Ir1 Ti4 Zn3 (#47) / optB88-vdW / D(E) averaged from about 0.2 eV below to about 0.2 eV above E_F 0.864 states/eV per atom